Calculated properties

compound & system & functional & remark & highest zone-center phonon frequency [cm-1] \\
\hline
TaSe2 & two-dimensional crystal, uniaxial strain of -1% in the sheet plane, transverse to the shortest primitive vector & DFT (PBE) & without LO-TO splitting & 256 \\